First-principles data

## hexagonal NbN(10-11) on a Sr2Sn(001) substrate
r²SCAN+rVV10 with HSE06 band edges results
remark: this method failed a lab check: a barrier's change between two metals on one substrate
φBn: 0.565 eV
φBp: -0.0374 eV

## Ti2GeC MAX phase (space group P63/mmc), (10-10) surface
r2SCAN results
surface energy σ: 1.8 J m-2

## Pd(111) on a NaBiO3(0001) substrate
r²SCAN+rVV10 with HSE06 band edges results
remark: this method failed a lab check: a barrier's change between two metals on one substrate
φBn: -0.294 eV
φBp: 2.93 eV

## Rh(111) on TiO2(101) (anatase structure)
r²SCAN+rVV10 results
remark: this method failed a lab check: a work of adhesion's change between two substrates
work of separation: 1.16 J m-2
W_adh (upper limit 2 × metal surface energy): 1.16 J m-2
Young–Dupré contact angle: 124 degrees

## AlOCl on CdI2
r²SCAN+rVV10 results
interlayer binding energy: 9.35 meV/Å²
separation between the two sheets: 3.60 angstrom
interfacial dipole: -0.0575 eV

## orthorhombic RhNi2 (space group Cmcm)
r2SCAN results
maximum local magnetic moment: 0.97 Bohr magnetons
saturation magnetic polarisation Js: 0.88 T
absolute spin polarisation at the Fermi level: 69 %
energy of the lowest non-ferromagnetic order relative to the ferromagnetic state: 52 meV per magnetic atom

## LaH2(110) on top of UO3(110)
r²SCAN+rVV10 results
shortest interfacial contact distance: 2.15 angstrom
interfacial dipole: -3.55 eV

## Ni3S2(10-11) on a Mg3P2(100) substrate
r²SCAN+rVV10 with HSE06 band edges results
remark: this method failed a lab check: a barrier's change between two metals on one substrate
φBn: 0.610 eV
φBp: 1.62 eV

## YSi(010) on top of cubic SrZrO3(110)
r²SCAN+rVV10 results
remark: this method failed a lab check: work of separation
work of separation: 1.38 J m-2

## Pnma Co2Si(101) on Fd-3m LaMg2(110)
r²SCAN+rVV10 results
work of separation: 3.24 J m-2
shortest interfacial contact distance: 2.24 angstrom
V_CPD: 1.75 eV

## cubic InY3O6 (space group Ia-3)
r2SCAN results
K0: 151 GPa

## Li(110) on top of Zr3Al3C5(0001)
r²SCAN+rVV10 results
work of separation: 1.93 J m-2
shortest interfacial contact distance: 2.13 angstrom
V_CPD: -1.23 eV